Calculated properties

Q: What does the learned potential PET-MAD (on structures that it relaxed and DFT didn't) give for LaThMg₄ [F4̄3m] (ion: H, by: interstitial)?
A: The migration barrier for interstitial H, by a learned potential is 0.33 eV and the migration barrier for interstitial H in all three directions, by a learned potential is 0.33 eV.

Task: estimate the r²SCAN result for Si: silicon with 1 Pt and 3 H added, in charge state +1, structure 861614.
Answer: energy from the start -0.93 eV

Task: estimate the r²SCAN result for o-Ni₄B₃.
Answer: magnetic moment 0.00 μB/atom

Q: What does r2SCAN+rVV10 give for InSnF₇ [P1̄]?
A: The magnetic moment is 0.00 μB/atom.

Q: What does r²SCAN give for Ti₂InB₂ [P6̄m2]?
A: The density is 5.98 g/cm³, the cohesive energy is 5.63 eV/atom and the states at Fermi level is 0.266 per eV per atom.

Q: What does r2SCAN+rVV10 give for the (010) surface of InGaS3 [Cmc21]?
A: The semilocal ionisation energy is 6.87 eV and the semilocal electron affinity is 4.53 eV.

Q: What does r²SCAN give for the hydrogen interstitial in AcPdGe₃ [I4mm]?
A: The binding energy of one added H atom is -0.74 eV, the volume that one added H atom takes up is 5.0 Å³ and the change of the cell's net moment with one H atom added is 0.00 μB.

Task: estimate the r2SCAN+rVV10 result for Pa₃PbB [Pm3̄m].
Answer: volume 23.3 Å³/atom

Q: What does r²SCAN give for the −1 charge state of defect configuration 50469e in GaN (1 C added, 2 N removed)?
A: The energy from the start is 0.13 eV.

Q: What does r2SCAN (Freysoldt) give for a vacancy on a four-coordinated site in HfO₂ for Δμ(O) = −4.5 eV (remark: Fermi level 2 eV below the conduction edge)?
A: The formation energy is 1.90 eV.

Q: What does r2SCAN+rVV10 give for CsInS₃ [P2₁/c]?
A: The magnetic moment is 0.00 μB/atom.

Q: What does GGA-PBEsol give for Ga in Cu at 550 °C and +0.4 GPa (remark: positive pressure is hydrostatic tension)?
A: The solute-vacancy binding energy is 0.124 eV and the exchange barrier is 0.546 eV.

Q: What does r²SCAN give for a (331)-oriented surface of LiCaAu [F4̄3m]?
A: The surface energy is 0.58 J/m2.

Q: What does PET-MAD corrected by r2SCAN, by classical dynamics give for Li₄TeO₅ [P1̄]?
A: The activation energy of Li's diffusion with 2% of its sites empty, in dynamics under a potential corrected by DFT is 0.42 eV.

Task: estimate the the study of doping limits (r2SCAN, against HSE06's band edges) result for Cs2MgH4 [I4/mmm].
Answer: p-type doping limit above the valence-band top 2.21 eV and n-type doping limit below the conduction-band bottom 0.19 eV

Task: estimate the r2SCAN+rVV10 result for YAH (yttrium orthoaluminate).
Answer: formation energy -3.58 eV/atom
In the lab, YAlO3 (perovskite, Pnma) shows a formation enthalpy of -1813.4 kJ/mol, or -3.7589 eV/atom (298 K).